Calculations on I3Lu [P6_3/m] (shear strain of +5.4% between the [0001] and [11-20] directions) with HSE06+D3 (remark: doubtful: the differences between the cells may be largely numerical noise or rounding) yield an electron effective mass of 0.72 mₑ.

With PBEsol+D3, we obtain for C4H10N2O2 [Pnma] an electron effective mass of 2.25 mₑ.

Calculations on C12H14N4O6Zn [P-1] with HSE06+D3(BJ) yield an electron effective mass of 1.79 mₑ.

With r2SCAN, we obtain for BeCaHN [P3m1] an electron effective mass of 0.62 mₑ.

With r²SCAN+rVV10, we obtain for O1-NiO2 (shear strain of +3.38% between the [11-20] and [1-100] directions) (remark: doubtful) an electron effective mass of 0.76 mₑ.

With MS1, we obtain for Mg5Pb2S4Se3 [R3m] (with the lattice vectors of Hg2Mg5S4Se3) an electron effective mass of 0.89 mₑ.

Calculations on AgBC4PN3 [R3m] (+2.4% uniaxial strain along [11-20]) with PBEsol (remark: doubtful) yield an electron effective mass of 3.12 mₑ.

Calculations on BeHg3S4 [P-43m] ((001) biaxial strain, ε = +1.2%) with HSE06 yield an electron effective mass of 0.14 mₑ.

With SCAN, we obtain for BeF4K2 [I-42m] an electron effective mass of 0.63 mₑ.

With r2SCAN, we obtain for Cs3O4V [Imm2] (with the lattice vectors of Cs3TaO4) an electron effective mass of 0.66 mₑ.

With revTPSS, we obtain for Cd3AsCl3 [Pm] an electron effective mass of 0.20 mₑ.

With HSE06+D3, we obtain for BiFO [R-3m] (shear strain of +1.5% between the [1-100] and [0001] directions) (remark: doubtful) an electron effective mass of 0.53 mₑ.

Calculations on BaZrPbO5 [C2/c] (+1% biaxial strain in the (100) plane) with PBEsol yield an electron effective mass of 0.35 mₑ.

With AK13, we obtain for NaLiMgZrSe4 [P2/m] (-1.5% uniaxial strain along [100]) (remark: doubtful) an electron effective mass of 0.68 mₑ.

Calculations on Ga2Al2AsSb3 [Fmm2] (Amm2 order) with r2SCAN yield an electron effective mass of 0.13 mₑ.

Calculations on In2MoWN6 [R3] with r²SCAN+rVV10 yield an electron effective mass of 0.91 mₑ.